Computed values

amorphous InGaZnO$_{4}$ surface with OH at an areal density of 6.9 nm⁻², surface Ga atom (bonded to 4 O, and to N of the adsorbate; 0.9 Å below the adsorbate-free surface's top heavy atom) beside intact adsorbed SiH(NMe2)3, adsorbate coverage of 0.86 per nm² by r²SCAN ΔSCF on r²SCAN+rVV10 geometries (remark: its lab check passed, but had no case like this; one small patch, and a learned potential made the glass; the surface is metastable, as it has a lower form; at best metastable, as a reacted form is lower) → Ga 2p3/2 chemical shift referenced to the substrate's own Ga 2p3/2 line 0.18 eV, Ga 2p3/2 initial-state shift vs. the substrate line -0.08 eV, relaxation contribution to the Ga 2p3/2 chemical shift with respect to the substrate peak 0.26 eV